{"compound": "triclinic Ta2SnSi3C6", "space_group": "P1", "method": "PBEsol", "volume [Å³/atom]": 12.6}